First-principles data

r2SCAN gives YbAc2Mg (Fm-3m) a bare plasma frequency ω_pl of 3.17 eV, a v_F,rms of 4.47 ×10⁵ m/s and a product of resistivity and mean free path of 22.1 ×10⁻¹⁶ Ω m².
r2SCAN predicts that Au2InGa3 (P-4m2) has a bare plasma frequency ω_pl of 7.30 eV, a v_F,rms of 11.8 ×10⁵ m/s, a product of resistivity and mean free path of 11.4 ×10⁻¹⁶ Ω m², a minimum plasma energy ħω_p of 7.26 eV, a largest intraband plasma frequency of 7.32 eV and an electrical resistivity times electron mean free path (ρ·λ) for transport along the best axis of 11.3 ×10⁻¹⁶ Ω m².
r2SCAN predicts that orthorhombic LaMgPd₂ (Pmmn) has a bare plasma frequency ω_pl of 4.05 eV, a v_F,rms of 5.72 ×10⁵ m/s, a product of resistivity and mean free path of 18.1 ×10⁻¹⁶ Ω m², a minimum plasma energy ħω_p of 1.98 eV, a largest intraband plasma frequency of 4.97 eV and an electrical resistivity times electron mean free path (ρ·λ) for transport along the best axis of 12.5 ×10⁻¹⁶ Ω m².
r2SCAN predicts that monoclinic VFe₃Co (P2₁/m) has a bare plasma frequency ω_pl of 3.95 eV, a v_F,rms of 3.87 ×10⁵ m/s, a product of resistivity and mean free path of 13.0 ×10⁻¹⁶ Ω m², a minimum plasma energy ħω_p of 3.60 eV, a largest intraband plasma frequency of 4.16 eV and an electrical resistivity times electron mean free path (ρ·λ) for transport along the best axis of 11.9 ×10⁻¹⁶ Ω m².
r2SCAN gives tetragonal HfIrPdGa (I-4m2) a bare plasma frequency ω_pl of 1.71 eV, a v_F,rms of 3.39 ×10⁵ m/s, a product of resistivity and mean free path of 65.3 ×10⁻¹⁶ Ω m², a minimum plasma energy ħω_p of 1.61 eV, a largest intraband plasma frequency of 1.88 eV and an electrical resistivity times electron mean free path (ρ·λ) for transport along the best axis of 47.3 ×10⁻¹⁶ Ω m².
r²SCAN+rVV10 gives Mg2InBi (P21/m) a bare plasma frequency ω_pl of 3.86 eV, a v_F,rms of 7.08 ×10⁵ m/s, a product of resistivity and mean free path of 25.1 ×10⁻¹⁶ Ω m², a minimum plasma energy ħω_p of 3.42 eV, a largest intraband plasma frequency of 4.35 eV and an electrical resistivity times electron mean free path (ρ·λ) for transport along the best axis of 20.7 ×10⁻¹⁶ Ω m².
r2SCAN predicts that monoclinic Sr₂PtAg₃ (Cm) has a bare plasma frequency ω_pl of 3.72 eV, a v_F,rms of 6.35 ×10⁵ m/s, a product of resistivity and mean free path of 23.9 ×10⁻¹⁶ Ω m², a minimum plasma energy ħω_p of 3.36 eV, a largest intraband plasma frequency of 4.12 eV and an electrical resistivity times electron mean free path (ρ·λ) for transport along the best axis of 19.3 ×10⁻¹⁶ Ω m².
r2SCAN predicts that cubic VW₂Mo (Fm-3m) has a bare plasma frequency ω_pl of 6.83 eV, a v_F,rms of 7.89 ×10⁵ m/s and a product of resistivity and mean free path of 9.11 ×10⁻¹⁶ Ω m².
r2SCAN gives hexagonal Y₃Mg₃RhCuAl (P-6) a bare plasma frequency ω_pl of 3.20 eV, a v_F,rms of 3.09 ×10⁵ m/s, a product of resistivity and mean free path of 18.2 ×10⁻¹⁶ Ω m², a minimum plasma energy ħω_p of 2.54 eV, a largest intraband plasma frequency of 4.22 eV and an electrical resistivity times electron mean free path (ρ·λ) for transport along the best axis of 10.9 ×10⁻¹⁶ Ω m².
r2SCAN predicts that orthorhombic Nb₂VSb (Ama2) has a bare plasma frequency ω_pl of 1.93 eV, a v_F,rms of 2.56 ×10⁵ m/s, a product of resistivity and mean free path of 37.1 ×10⁻¹⁶ Ω m², a minimum plasma energy ħω_p of 1.89 eV, a largest intraband plasma frequency of 2.00 eV and an electrical resistivity times electron mean free path (ρ·λ) for transport along the best axis of 36.4 ×10⁻¹⁶ Ω m².
r2SCAN gives Mg4Ir3Cu (I4/mmm) a bare plasma frequency ω_pl of 5.56 eV, a v_F,rms of 6.59 ×10⁵ m/s, a product of resistivity and mean free path of 12.0 ×10⁻¹⁶ Ω m², a minimum plasma energy ħω_p of 5.34 eV, a largest intraband plasma frequency of 5.67 eV and an electrical resistivity times electron mean free path (ρ·λ) for transport along the best axis of 11.2 ×10⁻¹⁶ Ω m².
r2SCAN gives orthorhombic LaAg₃ (Cmcm) a bare plasma frequency ω_pl of 4.01 eV, a v_F,rms of 5.41 ×10⁵ m/s, a product of resistivity and mean free path of 17.5 ×10⁻¹⁶ Ω m², a minimum plasma energy ħω_p of 2.70 eV, a largest intraband plasma frequency of 4.55 eV and an electrical resistivity times electron mean free path (ρ·λ) for transport along the best axis of 13.9 ×10⁻¹⁶ Ω m².